We ran r²SCAN on In3Ag3Y3SrBa2 (space group No. 44) (remark: doubtful: it includes the strain energy of another functional's geometry) and found that its energy of mixing from SrYAgIn and BaYAgIn in the F-43m structure is 3.194 meV/atom.